Computed values

When the gas-phase ligand exchange IrH3F3 + SiH4 → IrH4F2 + SiH3F is calculated with CCSD(T)//ωB97X-D3(BJ) (remark: not checked against measurements; DFT didn't confirm the whole path; a species has a lower, rearranged form; strong spin-orbit coupling is left out; a species is a high-lying quartet, not what would really form; its basis overbinds saddles with such heavy atoms, so the barrier is probably too low), the enthalpy of TS 1 of 2 at 298 K relative to the separated reactants, quartet surface is -43.5 kJ mol⁻¹.
When the gas-phase ligand exchange RuCl4 + Al(C2H5)3 → Ru(C2H5)Cl3 + Al(C2H5)2Cl is calculated with PW6B95-D3(BJ)//ωB97X-D3(BJ) (ωB97X-V for some structures) (remark: not checked against measurements; a ground state's spin is unsure; part of the path wasn't followed, so the barrier may be higher), the ΔH‡(298 K) from separated reactants on the singlet surface is -41.3 kJ mol⁻¹.